Simulation summary

Compound, Symmetry, System, Theory, Remark, Calculated bandgap energy [eV], experiment
tetragonal Cu4CoPtNi2, P4/mmm, -, WC, -, 0.00, -
trigonal In4TeSeS2, P3m1, -3% isotropic strain within the (0001) plane, PBE+D3, doubtful: the gap is so narrow that the bands may be crossed or inverted, 0.03, -
monoclinic TaNbO5, Pm, at 6 gigapascals, DFT-PBE, -, 2.01, -
CsCl-type RbI, Pm-3m, on the lattice of KI, DFT-PBE, -, 3.64, "unstrained RbI (rocksalt, Fm-3m): band gap 6.1 eV"